Crystal, System, Method, Remark, ⁶⁷Zn NMR quadrupolar coupling parameter C_Q [MHz], η (EFG)
amorphous InGaZnO4 cooled from the melt at 270 K/ps, "Zn atom (bonded to 4 O; 3.93 Å from the defect) at an O vacancy holding two H (charge +2; as one H on metal and a hydroxyl; the missing O was bonded to 2 In and 1 Ga; nearest metals Ga at 1.8 Å, In at 2.4 Å, Zn at 2.9 Å, In at 3.0 Å and In at 3.7 Å)", DFT-r2SCAN, such values missed their lab check; a learned potential made the glass, 19.4, 0.78